First-principles data

Compound, Symmetry, experiment, Theory, Remark, Formation energy per atom [eV per atom]
3C-SiC, F-43m, "formation enthalpy -65.3 kJ/mol (β, cubic, 298 K)", PW91, doubtful: it includes the strain energy of another functional's geometry, -0.28
Fe2Pt3Ni3, P-4m2, -, DFT (PBE), -, -0.19
Ti3C2Ge, P63/mmc, -, PET-OMat-S (machine-learned potential), -, -0.89
TiWC2, P-6m2, -, SCAN, doubtful: it includes the strain energy of another functional's geometry, -0.40
ordered ZnSe0.5Te0.5, P3m1, -, DFT-LDA, -, -0.52
BiCoY2As, P63/mmc, -, DFT (PBE), -, -0.75
PbSi4C2Ge3, R3m, -, SevenNet-0 (machine-learned potential), doubtful: it includes the strain energy of another functional's geometry, 0.30
MnCdTe2, Cm, -, r2SCAN meta-GGA, doubtful: it includes the strain energy of another functional's geometry, -0.56
rock-salt LaP, Fm-3m, formation enthalpy -72.2 kcal/mol (NaCl type), DFT (PBEsol), -, -1.56
ordered SnS1.5Se0.5, P3m1, -, PET-OMAD-S+D3(BJ) (machine-learned potential), -, -0.53
La2NP, R-3m, -, PET-MAD-S 1.6 (machine-learned potential), -, -1.64
ErNbO4, I-4m2, -, MACE-MPA-0 (machine-learned potential), -, -3.22